Computed values

Q: What does LDA give for Rb2S3 (Cmc21) (+0.5% biaxial strain in the (100) plane) (remark: doubtful: the differences between the cells may be largely numerical noise or rounding)?
A: The reciprocal of the direction-averaged inverse hole effective mass is 3.020 mₑ.

Task: estimate the PBE result for SnHfO2S (P4/mmm).
Answer: mean atomic volume 17.6 Å^3/atom

Task: estimate the PBE result for a sheet of HfTaSe2Te2 (remark: doubtful).
Answer: E_vac − E_F 4.67 eV

Task: estimate the PBE result for the aluminum yttrium scandium oxide AlYSc2O6 (P4/mmm).
Answer: calculated band gap E_g 0.00 eV

Q: What does GFN1-xTB (tight binding) give for palladium?
A: The bulk modulus K is 150 GPa.
As measured, it has a bulk modulus of 187 GPa (fcc, 298 K, annealed).

Q: What does MACE-MPA-0 (machine-learned potential) give for B3AlN2As2 (P3m1)?
A: The frequency of the lowest Γ-point optical mode (negative values denote imaginary frequencies) is 76.22 cm⁻¹.

Task: estimate the PBE result for the gold indium antimonide Au2In3Sb (R3m) (remark: doubtful: it includes the strain energy of another functional's geometry).
Answer: formation energy per atom -0.17 eV atom⁻¹

Task: estimate the PBE+D3(BJ) result for WMoSe2Te2 (P3m1) (pressurized to 3 GPa).
Answer: mean atomic volume 20.8 Å^3/atom

Q: What does vdW-DF-cx give for the Ir-Al compound IrAl3 (R-3m) (uniaxial strain ε = -2.4% along [1-100])?
A: The mean atomic volume is 15.1 Å^3/atom.

Q: What does LDA give for AlBN2 (P3m1)?
A: The conduction-band effective mass is 0.48 mₑ.

Task: estimate the HSE06@PBE result for a sheet of CaCl2 (+1.5% uniaxial strain in its plane, at right angles to a shortest lattice vector).
Answer: calculated direct gap E_g,dir 7.694 eV

Task: estimate the revPBE+D3 result for SnGeO4 (Pmn21) (uniaxial strain ε = +0.5% along [100]).
Answer: conduction-band effective mass 0.17 mₑ